With GW (G₀W₀@r2SCAN), we obtain for C28H12F4N4O2S2 [P-1] (at 4 GPa) a theoretical smallest direct gap of 1.219 eV.
Calculations on AlH2Br [C2/m] with HSE06+D3 yield a theoretical smallest direct gap of 5.652 eV.
Calculations on gold trichloride [#14] (at a pressure of 4 GPa) with HSE06+D3 yield a theoretical smallest direct gap of 2.477 eV.
With hybrid DFT (HSE06), we obtain for Al3PAsSb [#156] a theoretical smallest direct gap of 1.269 eV.
With vdW-DF2, we obtain for carbon dioxide [#136] a theoretical smallest direct gap of 6.761 eV.
With v2-sregTM, we obtain for TiBr2Cl [Amm2] (+1% biaxial strain in the (100) plane, other dimensions held) a theoretical smallest direct gap of 0.418 eV.
With hybrid DFT (HSE06), we obtain for LaLu2TaO7 [Cmcm] a theoretical smallest direct gap of 5.341 eV and a median energy of the optical transitions of 10.61 eV.
Calculations on PtI2Br [C2/c] with r2SCAN0 yield a theoretical smallest direct gap of 1.834 eV.
With RS-DDH, we obtain for C16H6Cl2N4 [#14] (at a pressure of 1 GPa) (remark: doubtful: the cell may not be fully relaxed) a theoretical smallest direct gap of 2.892 eV.
With r2SCANh, we obtain for YVS4 [I41/a] a theoretical smallest direct gap of 1.294 eV.
With evGW0@r2SCAN, we obtain for B4P3As [#156] a theoretical smallest direct gap of 3.530 eV.
With vdW-DF-cx, we obtain for In3Ga2P4As [I-4m2] (at 1.5 GPa) a theoretical smallest direct gap of 0.737 eV.
Calculations on BaGa2PbO6 [#148] with hybrid DFT (HSE06) yield a theoretical smallest direct gap of 3.955 eV.
With DFT (r2SCAN), we obtain for ordered NaCd0.5Zn0.5F3 [#225] a theoretical smallest direct gap of 3.399 eV.
With hybrid DFT (HSE06), we obtain for Pb3MgS4 [#25] a theoretical smallest direct gap of 1.024 eV.
Calculations on Ge2Zn2SeTe3 [P3m1] with r2SCANh yield a theoretical smallest direct gap of 0.668 eV.
With evGW0@PBEsol, we obtain for Mg3SnSi2O8 [#12] a theoretical smallest direct gap of 4.330 eV.
Calculations on YZrNO2 [#24] (at a pressure of 4 GPa) with hybrid DFT (HSE06) yield a theoretical smallest direct gap of 4.059 eV and a hole mass (harmonic mean over directions) of 1.002 m_e.
Calculations on ZnSnSSe [P63mc] (-0.5% biaxial strain in the (0001) plane) with hybrid DFT (HSE06) yield a theoretical smallest direct gap of 1.452 eV.
With hybrid DFT (HSE06), we obtain for Sn2ZnS2Se [#36] a theoretical smallest direct gap of 2.043 eV.
With HSE06@PBE, we obtain for Ge2N2O [#44] a theoretical smallest direct gap of 4.505 eV.
Calculations on C2H7N3O2 [#2] (at a pressure of 4 GPa) with HSE06+D3 yield a theoretical smallest direct gap of 5.006 eV.
Calculations on Tl2PbBr4 [#12] (uniaxial [100] strain of -3.6%, laterally clamped) with hybrid DFT (HSE06) yield a theoretical smallest direct gap of 2.829 eV, an energy relative to the unstrained cell of 1.408 meV/atom and a uniaxial stress, positive in tension of -0.387 GPa.
With PBE0, we obtain for LuSeO3F [P-1] (-1.5% biaxial strain in the (001) plane) a theoretical smallest direct gap of 6.729 eV.
With DSH, we obtain for ordered Hf0.25Zr0.75O2 [#166] a theoretical smallest direct gap of 6.223 eV.
With hybrid DFT (HSE06), we obtain for Li7TaO6 [#146] (+1.5% shear deformation between [0001] and [11-20]) a theoretical smallest direct gap of 6.356 eV, a median energy of the optical transitions of 11.31 eV, an energy relative to the unstrained cell of 0.535 meV/atom and a shear stress of 1.234 GPa.
Calculations on Pb3Mg3SSe5 [#156] with hybrid DFT (HSE06) yield a theoretical smallest direct gap of 1.405 eV.
Calculations on SrMg3PbN4 [Cm] with CAM-B3LYP yield a theoretical smallest direct gap of 4.244 eV.
With HSE06@PBE, we obtain for dilithium metasilicate [#36] (+3.6% [010] uniaxial strain) a theoretical smallest direct gap of 7.287 eV.
Calculations on aluminium tetraoxycarbide [#36] ((001) in-plane biaxial strain of +1%) with DFT-LDA yield a theoretical smallest direct gap of 3.799 eV.
Calculations on B1 gallium(III) nitride with hybrid DFT (HSE06) yield a theoretical smallest direct gap of 4.223 eV, a shear modulus (Hill average) of 165.4 GPa, a Young's modulus (Hill average) of 406.8 GPa, an elastic constant C11 of 380.0 GPa, an elastic constant C12 of 185.9 GPa and an elastic constant C44 of 236.5 GPa. Measurements on GaN (P63mc) find a band gap of 3.39 eV (bulk) and a Young's modulus of 294 GPa. Measurements on GaN (hexagonal, P63mc) find a shear modulus of 121 GPa (Voigt average of measured single-crystal stiffnesses).
Calculations on Rb3SbO4 [Imm2] (on the lattice of Cs3SbO4) with PBEsol+D3 yield a theoretical smallest direct gap of 2.345 eV.